First-principles data

1. Zr3Co3Ge2Si (P-6): SevenNet-0 (machine-learned potential) energy of formation -0.72 eV/atom